Computed values

Within WC, HfSe2 in Pca21 is found to have an atomic volume of 22.1 Å3/atom. Within HSE12s, the Nb2Si(101) surface in I4/mcm (9.8 Å thick) (remark: doubtful: it includes the strain energy of another functional's geometry) is found to have a surface energy σ of 2.64 J/m^2. Within HSE06, Ag2HgSnS2Te2 in C2 is found to have a theoretical maximum gap around the Fermi energy of 0.602 eV and a theoretical E_gap (HOMO-LUMO) of 0.602 eV. Within r2SCAN, InGaAlB2Sb5 in Cm is found to have an atomic volume of 25.4 Å3/atom. RhCu2In in I-4m2 was studied in MACE-MPA-0 (machine-learned potential), where its enthalpy of formation equals -0.12 eV/atom. Within rev-vdW-DF2, neutral platinum on the silicon site in YPtSi in Pnma (24-atom supercell, referenced to the pure elements) (remark: doubtful: it includes the strain energy of another functional's geometry) is found to have a formation enthalpy of 0.39 eV. Within r2SCAN, BaMg2AgZn in I4mm is found to have an electronic DOS in a window of about ±0.2 eV centered on the Fermi energy of 0.671 states/eV per atom. the LiBaBi(11-20) surface in P63/mmc (12.4 Å thick) was studied in HSE06, where its surface energy σ equals 0.64 J/m^2. Within mBEEF, a hafnium atom occupying a lanthanum lattice site (4-fold site) in La3Rh2 in R-3 (1 out of 18) is found to have an electronic DOS in a window of about ±0.4 eV centered on the Fermi energy of 0.808 states/eV per atom. Within PBEsol+D3, Tl substituting for Cd in Mg3CdS4 in P-43m (1 in 8) (remark: doubtful: it includes the strain energy of another functional's geometry) is found to have an energy of substitution of 1.38 eV. Cu2CoBr4 in I-42m was studied in GW (G0W0@r2SCAN), where its theoretical E_gap equals 2.64 eV. Within r2SCAN, V2Mo5 in C2/m is found to have an enthalpy of formation of -0.12 eV/atom.